Calculated properties

revPBE predicts that CSi$_7$ (Amm2, No. 38) has an electronic density of states near the Fermi level (within about 0.4 eV) of 0.106 states/eV per atom.
PBE gives a neutral O vacancy ($\mathrm{V_{O}}$) (next to 2 Ag and 2 Li) in LiAgO (lithium silver oxide) (P$\bar{4}$2m, No. 111) (24-atom cell, from the pure elements) an energy of formation of 2.6 eV.
PBEsol predicts that a neutral Al-on-Pt antisite in PtInAl (F-43m) (24-atom cell, from the pure elements) has an energy of formation of 2.0 eV.
LDA predicts that a neutral Si vacancy ($\mathrm{V_{Si}}$) in SnSiO$_4$ (Cmmm, No. 65) (24-atom cell) has a total spin magnetic moment of the cell of 3.956 μB and a maximum site-projected spin moment of 0.357 μB.
PBEsol gives ScZrGa$_2$ intermetallic (Pmmm, No. 47) a cell length a of 3.046 Å, a b-axis lattice constant of 3.923 Å, a c lattice constant of 6.060 Å, a ρ of 6.319 g/cc, a mean NN distance of 2.905 Å and a min. internuclear distance of 2.901 Å.
r2SCAN gives a (010) slab of AuCu$_4$Al$_5$ intermetallic (Cm, No. 8) (4.1 Å film) (remark: doubtful) an electronic density of states near the Fermi level (within about 0.2 eV) of 0.414 states/eV per atom.
PBE+D3(BJ) gives a sheet of Sb4Se3S3 (P2/m) (2 layers) an electron affinity χ of 5.0 eV.
Stillinger-Weber (force field) gives Cd$_5$S$_4$Te (R3m, No. 160) (remark: without LO-TO splitting) a top zone-centre optical mode of 372 1/cm.